Compound	Space group	Case	Functional	Result
CrIr	Cmmm, #65	-	BEEF-vdW	density of electronic states g(E) within roughly 0.2 eV on either side of the Fermi level 1.016 states/eV per atom; Fermi velocity averaged over the Fermi surface 2.788 10⁵ m/s
Nb3N2(10-11) slab	R-3c, #167	t_film = 4.3 Å	DFT-PBEsol	density of electronic states g(E) within roughly 0.2 eV on either side of the Fermi level 0.423 states/eV per atom
CoNi2Cu5(11-20) slab	R3m, #160	t_film = 5.0 Å	r2SCAN+rVV10	density of electronic states g(E) within roughly 0.2 eV on either side of the Fermi level 0.592 states/eV per atom; spin polarization near the Fermi level -31.97 %; highest spin magnetic moment among all atomic sites 2.103 μB
Ga3Al2P3Sb2	R3m	-	r2SCAN+SOC	density of electronic states g(E) within roughly 0.2 eV on either side of the Fermi level 0.013 states/eV per atom
Hf4NiSn(101) slab	P4/mcc, #124	t_film = 4.2 Å	r2SCAN+rVV10	density of electronic states g(E) within roughly 0.2 eV on either side of the Fermi level 0.822 states/eV per atom
Ir2Al8Ge(010) slab	C2/m, #12	t_film = 7.1 Å	DFT (r2SCAN)	density of electronic states g(E) within roughly 0.2 eV on either side of the Fermi level 0.368 states/eV per atom
Y2Ni2Sn	-	(010) film, ca. 11 Å thick, outermost nickel exchanged for gold	AM05	density of electronic states g(E) within roughly 0.2 eV on either side of the Fermi level 0.799 states/eV per atom
AgCu(101) slab	P4/nmm, #129	t_film = 8.3 Å	hybrid DFT (HSE06)	density of electronic states g(E) within roughly 0.2 eV on either side of the Fermi level 0.238 states/eV per atom
Hf2CrIn(110) slab	P4/mmm, #123	t_film = 6.9 Å	PBEsol+SOC	density of electronic states g(E) within roughly 0.2 eV on either side of the Fermi level 1.130 states/eV per atom; highest spin magnetic moment among all atomic sites 1.569 μB; magnitude of the largest atomic orbital magnetic moment 0.088 μB
CuZrP2	P4/nmm	(100) surface, 7.1 Å film	MS-B86bl	density of electronic states g(E) within roughly 0.2 eV on either side of the Fermi level 0.321 states/eV per atom
Pd3Au4Cu(010) slab	C2/m, #12	t_film = 8.0 Å	DFT (LDA)	density of electronic states g(E) within roughly 0.2 eV on either side of the Fermi level 0.568 states/eV per atom
SrPdNiZn	R3m, #160	-	hybrid DFT (HSE06)	density of electronic states g(E) within roughly 0.2 eV on either side of the Fermi level 0.294 states/eV per atom; Fermi velocity averaged over the Fermi surface 8.167 10⁵ m/s
UNi2Sn(110) slab	Fm-3m, #225	t_film = 9.0 Å	DFT-PBEsol	density of electronic states g(E) within roughly 0.2 eV on either side of the Fermi level 1.831 states/eV per atom; spin polarization near the Fermi level 59.63 %; highest spin magnetic moment among all atomic sites 1.818 μB
LuCuAs2(100) slab	P4/nmm, #129	t_film = 7.6 Å	DFT (r2SCAN)	density of electronic states g(E) within roughly 0.2 eV on either side of the Fermi level 0.136 states/eV per atom
LaRuSi2	P21/m	-	HISS+SOC	density of electronic states g(E) within roughly 0.2 eV on either side of the Fermi level 0.302 states/eV per atom
TiHf2NbO8(100) slab	Cmmm, #65	t_film = 10.1 Å	DFT (r2SCAN)	density of electronic states g(E) within roughly 0.2 eV on either side of the Fermi level 0.142 states/eV per atom; spin polarization near the Fermi level 99.06 %; highest spin magnetic moment among all atomic sites 0.721 μB